GFN1-xTB (tight binding) gives a 2D sheet of MoSSe (uniaxial strain of +2.4% parallel to the shortest primitive vector) a lowest ω_opt(Γ) (< 0 if imaginary) of 169.6 cm⁻¹.
SevenNet-l3i5 (machine-learned potential) gives the La-Au compound LaAu (Cmcm) (under 2 GPa) a lowest ω_opt(Γ) (< 0 if imaginary) of 45.43 cm⁻¹.
GGA-PBE gives Mg3SSe2 (I-4m2) a lowest ω_opt(Γ) (< 0 if imaginary) of 73.21 cm⁻¹, an average high-frequency dielectric constant of 4.451, a direction-averaged n(0) of 2.110 and a birefringence Δn (ne − no) of 0.001.
GGA-PBEsol predicts that NaCl-type thallium bromide (+2.4% [001] uniaxial strain) has a lowest ω_opt(Γ) (< 0 if imaginary) of 43.99 cm⁻¹ and an average high-frequency dielectric constant of 5.250. When unstrained TlBr (Pm-3m) is measured, the electronic permittivity is 5.64 (low temperature).
MACE-MPA-0 (machine-learned potential) gives hafnium tungsten niobium carbide (HfW2NbC4) (Pmm2) a lowest ω_opt(Γ) (< 0 if imaginary) of 109.4 cm⁻¹.
PET-OMAD-S (machine-learned potential) gives scandium gallium germanide (ScGaGe) (P63/mmc) a lowest ω_opt(Γ) (< 0 if imaginary) of 71.75 cm⁻¹.
GGA-PBE gives AlGaAsSb (R3m) (with the lattice vectors of GaAlPSb) a lowest ω_opt(Γ) (< 0 if imaginary) of 50.25 cm⁻¹.
GFN1-xTB (tight binding) predicts that ordered Si0.5Ge0.5 (Pmna) ((001) plane strained biaxially by -3%) has a lowest ω_opt(Γ) (< 0 if imaginary) of 59.87 cm⁻¹.
PET-OMAD-S+D3(BJ) (machine-learned potential) predicts that ordered Hf0.5Zr0.5Se2 (P-3m1) ((0001) plane strained biaxially by +2%) has a lowest ω_opt(Γ) (< 0 if imaginary) of 34.04 cm⁻¹.
PET-OMAD-S (machine-learned potential) predicts that Al2GaPAs2 (I-4m2) ((001) plane strained biaxially by +3%) has a lowest ω_opt(Γ) (< 0 if imaginary) of 80.58 cm⁻¹.
EAM (force field) predicts that fluorite-type CuAl2 has a lowest ω_opt(Γ) (< 0 if imaginary) of 223.3 cm⁻¹.
LDA predicts that Zr2TiSnS8 (P2/m) has a lowest ω_opt(Γ) (< 0 if imaginary) of -89.76 cm⁻¹.